When Ba2La2NaAgS6 in Amm2 is calculated with GGA-PBEsol (remark: doubtful: the cell and its end members may not have kept one structure), the alloy formation enthalpy from the Cmcm parent compounds BaLaAgS3 and BaLaNaS3 is 0.237 meV per atom.